Computed values

Al6Se5S, freestanding sheet
functional: PBE0@PBE
electron affinity: 3.4 eV